We ran DFT-r2SCAN on MnZn₄Se₄S (space group Imm2, No. 44) and found that its cell volume per atom is 22.5 Å³ per atom.